zinc-blende Ge0.5Si0.5 (space group F-43m), Br substituting for Ge
functional: DD-RSH-CAM
minimum Br–Si interatomic distance in charge state +1: 2.56 angstrom
Δr(Br) from the lattice site, q = +1: 0.09 angstrom
minimum Br–Si interatomic distance in charge state 0: 2.55 angstrom
Δr(Br) from the lattice site, q = 0: 0.60 angstrom
minimum Br–Si interatomic distance in charge state -1: 2.40 angstrom
Δr(Br) from the lattice site, q = -1: 1.30 angstrom